Simulation summary

crystal	system	functional	remark	result
amorphous Si42C10O64 cell representing H-free SiOC with 9 at.% C	one Kr atom	rev-vdW-DF2 on r2SCAN+rVV10 geometries	not checked against measurements; the glass is a bond-switching model	median percolation barrier for permeation through 5 glass cells, each measured from the free gas 1.50 eV; 5-cell median of the bottleneck energy on the easiest diffusion path through the glass, relative to the most stable site 1.84 eV
organosilicate glass (SiCOH) with one methyl group to three Si (modelled as Si30C10O55H30)	one Cl2 molecule, at one cell's bottleneck, centred 1.52 Å from the nearest atom of the undisturbed glass, closest contact Cl to H 2.46 Å	r2SCAN on r2SCAN+rVV10 geometries	not checked against measurements; the glass is a bond-switching model; a lower path may be missing	overall permeation barrier along the optimal minimum-energy path (MEP) through the glass, referenced to the isolated gas species 0.83 eV; migration energy E_m (deepest site to the peak of the lowest-barrier path across the glass) 0.96 eV